According to r²SCAN+rVV10, Co3Pd5 (No. 65) has a density of 10.86 g/cc, a formation energy with respect to competing phases of 47 meV per atom, a cohesive energy of the solid of 4.62 eV/atom and a N(EF) of 0.65 per eV per atom. At the r2SCAN level, Cu2CdGeTe3Se (No. 8) shows a density of 5.91 g/cc, a formation energy with respect to competing phases of 23 meV per atom and a cohesive energy of the solid of 3.03 eV/atom. According to B3LYP, Ba7MgTa16O48 (No. 8) has a density of 6.72 g/cc and a formation energy with respect to competing phases of 21 meV per atom. In experiments on SrCu2GeS4 (trigonal), the density is 4.12 g/cm³ (from lattice parameters, X-ray). At the r2SCAN level, SrCu2GeS4 (P3221) shows a density of 4.17 g/cc, a formation energy with respect to competing phases of -9 meV per atom and a cohesive energy of the solid of 4.10 eV/atom. In the lab, V4AlC3 (P63/mmc) shows a density of 5.16 g/cm³ (theoretical density from lattice parameters). According to OFR2, V4AlC3 MAX phase (No. 194) has a density of 5.35 g/cc and a N(EF) of 0.38 per eV per atom. According to r2SCAN, Na2Pb(BO3)2 (No. 148) has a density of 4.94 g/cc, a formation energy with respect to competing phases of -9 meV per atom and a cohesive energy of the solid of 5.17 eV/atom. At the r²SCAN+U level, NaV4O9 (Pc) shows a density of 3.67 g/cc and a formation energy with respect to competing phases of 48 meV per atom. According to r²SCAN+U, Ba3Fe2O6 (No. 139) has a density of 5.98 g/cc and a formation energy with respect to competing phases of -14 meV per atom. At the r2SCAN level, NaZnAs (No. 129) shows a density of 4.48 g/cc, a formation energy with respect to competing phases of -94 meV per atom and a cohesive energy of the solid of 2.35 eV/atom. According to PBEsol, Sc2GeN (No. 194) has a density of 4.89 g/cc, a formation energy with respect to competing phases of 55 meV per atom and a N(EF) of 0.28 per eV per atom. Experimentally, La2O3 (P-3m1) has a density of 6.51 g/cm³ (theoretical full density) and a cohesive energy of 7.04 eV per atom. At the r2SCAN level, hexagonal La2O3 shows a density of 6.58 g/cc, a formation energy with respect to competing phases of -446 meV per atom and a cohesive energy of the solid of 6.96 eV/atom. According to r2SCAN, RhZr32Te31 (Cm) has a density of 7.34 g/cc, a formation energy with respect to competing phases of 57 meV per atom, a cohesive energy of the solid of 5.01 eV/atom and a N(EF) of 0.33 per eV per atom. In the lab, CaSiO3 (C2/c) shows a density of 2.9 g/cm³ (pseudowollastonite). According to r2SCAN, two-layer pseudowollastonite (CaSiO3) has a density of 2.92 g/cc, a formation energy with respect to competing phases of 17 meV per atom and a cohesive energy of the solid of 6.31 eV/atom. According to r²SCAN+rVV10, Lu2MgS4 (No. 227) has a density of 5.14 g/cc, a formation energy with respect to competing phases of -6 meV per atom and a cohesive energy of the solid of 5.49 eV/atom. At the r2SCAN level, LaNiIn (No. 189) shows a density of 7.74 g/cc, a formation energy with respect to competing phases of 41 meV per atom, a cohesive energy of the solid of 4.16 eV/atom and a N(EF) of 0.94 per eV per atom. According to r²SCAN+rVV10, LaNdTe3 (Pnma) has a density of 6.62 g/cc and a formation energy with respect to competing phases of 4 meV per atom. When BaB6 (Pm-3m) is measured, the density is 4.35 g/cm³ (theoretical density). At the r2SCAN level, BaB6 (No. 221) shows a density of 4.32 g/cc, a formation energy with respect to competing phases of -503 meV per atom, a cohesive energy of the solid of 6.10 eV/atom and a N(EF) of 0.01 per eV per atom. In experiments on YAsO4 (I41/amd), the density is 4.866 g/cm³ (chernovite, single crystal, calculated from X-ray cell). According to r2SCAN, chernovite-(Y) (YAsO4) has a density of 4.81 g/cc, a formation energy with respect to competing phases of -191 meV per atom and a cohesive energy of the solid of 5.68 eV/atom. According to r2SCAN, Mn3Ga9Si (P63/mmc) (no spin) has a density of 7.40 g/cc, a cohesive energy of the solid of 3.02 eV/atom and a N(EF) of 0.298 per eV per atom. At the r²SCAN+rVV10 level, Pb2PtO4 (No. 55) shows a density of 10.13 g/cc, a formation energy with respect to competing phases of 14 meV per atom and a cohesive energy of the solid of 4.40 eV/atom. At the r²SCAN+rVV10 level, Li2Ag2Zn (No. 166) shows a density of 6.47 g/cc, a formation energy with respect to competing phases of 1 meV per atom, a cohesive energy of the solid of 2.40 eV/atom and a N(EF) of 0.28 per eV per atom. In experiments on YVO4 (I41/amd), the density is 4.22 g/cm³ (298 K). At the r2SCAN level, YVO4 (I41/amd) shows a density of 4.24 g/cc, a formation energy with respect to competing phases of -200 meV per atom and a cohesive energy of the solid of 6.65 eV/atom. In experiments on MgTi2O4 (spinel, Fd-3m), the density is 4.05 g/cm³ (pycnometry). According to r2SCAN, MgTi2O4 (No. 160) has a density of 4.01 g/cc, a formation energy with respect to competing phases of 20 meV per atom, a cohesive energy of the solid of 6.30 eV/atom and a N(EF) of 0.33 per eV per atom. At the r²SCAN+rVV10 level, AgP15 (No. 2) shows a density of 2.93 g/cc, a formation energy with respect to competing phases of 6 meV per atom and a cohesive energy of the solid of 3.53 eV/atom.